Simulation summary

r2SCAN+rVV10 gives aniline adsorbed on fluorinated monoclinic HfO2(-111), with 18.3 F per nm² (coverage 0.76 per nm², intact) (remark: the surface is metastable, as it has a lower form; a bond of the surface opens) a net atoms-in-molecules (Bader) charge on the adsorbate of 0.18 e and an adsorbate-induced shift of the vacuum level of -0.91 eV.